Calculated properties

amorphous form of InGaZnO4, O atom (neighbours Ga at 1.93 Å (which has 6 O), Zn at 1.94 Å (5 O), In at 2.07 Å (5 O)), melt-quench model no. 5, without defects, 1 eV smearing, energy calibration from the experimental ZnO peak position; r²SCAN with half a core hole (remark: such values missed their lab check; a learned potential made the glass); onset of the O K-edge absorption (where the cross-section reaches 0.25 Mb) 531.48 eV; centroid of the O K-edge absorption (over 528 to 548 eV) 538.93 eV; peak energy of the O K-edge absorption (1st of 2 peaks) 534.6 eV; peak energy of the O K-edge absorption (2nd of 2 peaks) 541.1 eV